Simulation summary

compound & system & functional & result \\
\hline
third transition state in the aqueous cleavage of the Si-O bond of Si(CH(CH3)2)(OH)2-OSiH3 (a cluster model of a low-k film or a silane's monolayer) by HF with H3O⁺ & 3 further explicit waters, etchant at 1 mol/L, its parts already together, associative path; at this point: H transfer & B3LYP-D4/C-PCM & internuclear distance of the scissile Si–O bond to the leaving group 2.012 Å; unsigned wavenumber of the imaginary mode 356 cm⁻¹ \\
intermediate in the aqueous cleavage of the Si-O bond of SiF-O at a corner of the cube Si8O12, whose other corners bear H (a cluster model of SiO2) by H3PO4 & 3 further explicit waters, etchant at 1 mol/L, associative path; at this point: adduct & B3LYP-D4/C-PCM & internuclear distance of the scissile Si–O bond to the leaving group 1.670 Å \\